Within HSE06, AlSe in I4/mmm is found to have a theoretical direct band gap of 1.931 eV.
Within HSE06, UCuBi₂ in P4/nmm, no. 129 (remark: not the ground state) is found to have a total magnetic moment per atom of 0.63 μB/atom.
V4S2Te3Se3 in Pm was studied in r2SCAN+rVV10, where its crystallographic density D_x equals 5.629 g/cm3, its average nearest-neighbor distance equals 2.476 Å, its cell length a equals 5.885 Å, its unit-cell parameter b equals 3.397 Å, its lattice parameter c equals 13.10 Å and its angle between the a and c axes of the conventional cell equals 90.70 deg.
Hg₃Zn₃Se₅Te in P3m1, no. 156 was studied in SevenNet-0 (machine-learned potential), where its G_VRH equals 13.37 GPa, its isotropic Young's modulus in the Voigt–Reuss–Hill (VRH) scheme equals 36.50 GPa, its C11 equals 62.89 GPa, its C12 equals 38.30 GPa, its C13 equals 31.38 GPa and its C33 equals 77.53 GPa.
Within LDA, OF₂ in Fm3̄m, no. 225 is found to have a density of states within about 0.2 eV of the Fermi energy of 1.933 states/eV per atom and a mean magnitude of the group velocity on the Fermi surface of 1.334 10⁵ m/s.
ordered In₀.₄Al₀.₆P₀.₂As₀.₈ in Imm2, no. 44 was studied in evGW@r2SCAN, where its theoretical bandgap equals 1.82 eV.
Ag₃AlS₄ in Amm2, no. 38 was studied in r2SCAN, where its atomic volume equals 21.9 A^3/atom.
Within LAK, RbKTiCl₆ in I4̄, no. 82 (on the lattice of RbKZrCl6) is found to have a theoretical direct band gap of 2.620 eV.
HfZr₂N in Cmmm, no. 65 was studied in SevenNet-l3i5 (machine-learned potential) (remark: without LO-TO splitting), where its ω_max(Γ) equals 491 1/cm.
ordered Mg₀.₅Hg₀.₂₅Zn₀.₂₅Te in R3m, no. 160 was studied in PBEsol (remark: without LO-TO splitting), where its ω_max(Γ) equals 278 1/cm.
Lu2ScAgO6 in P-1 was studied in PBEsol, where its median optical excitation energy equals 5.319 eV.
IrSi in P21/c was studied in HSE06, where its ΔH_f equals -0.82 eV per atom. Experimentally, IrSi (Pnma) has a formation enthalpy of -134 kJ/mol (298 K).
AlSI in P2₁/m, no. 11 was studied in LDA, where its B_0 equals 18 GPa.
An isolated sheet of ordered GeSe₀.₅Te₀.₅ was studied in GLLB-SC, where its harmonic mean of the directional hole effective masses equals 0.129 mₑ.
Sr4Hf3TiO11 in Pm was studied in MACE-MPA-0 (machine-learned potential), where its ΔH_f equals -3.33 eV per atom.
HfV₅ in P2/m, no. 10 (on the lattice of TiV5) was studied in MACE-MPA-0 (machine-learned potential), where its B_0 equals 159 GPa.
Nb₃MoC₄ in I4/mmm, no. 139 was studied in HSE06, where its theoretical bandgap equals 0.00 eV.
Within HSE06, ordered InAs₀.₅Sb₀.₅ in Cm, no. 8 (remark: doubtful: it includes the strain energy of another functional's geometry) is found to have a configurational energy (Pmc21 ordering taken as zero) of 8.526 meV atom⁻¹.
Within r2SCAN, GaB₃N₃P in Amm2, no. 38 is found to have a crystallographic density D_x of 2.827 g/cm3, an average nearest-neighbor distance of 1.531 Å, a cell length a of 2.561 Å, a unit-cell parameter b of 7.424 Å, a lattice parameter c of 10.82 Å and an average distance from the Ga site to its 2 nearest neighbors of 1.993 Å.
Within WC, V₂MoSi in Ama2, no. 40 is found to have a density of states within about 0.2 eV of the Fermi energy of 0.764 states/eV per atom.
V₇Ru in Im3̄m, no. 229 was studied in HSE06, where its density of states within about 0.2 eV of the Fermi energy equals 1.117 states/eV per atom.
Within LDA, Pb₃H₄Br₂ in P3̄m1, no. 164 is found to have a theoretical bandgap of 0.00 eV.
CaPdGa in P2₁/c, no. 14 was studied in HISS, where its density of states within about 0.4 eV of the Fermi energy equals 0.286 states/eV per atom.
Within HSE06, TiIrCoCu in F4̄3m, no. 216 (remark: doubtful: it includes the strain energy of another functional's geometry) is found to have a ΔH_f of -0.39 eV per atom.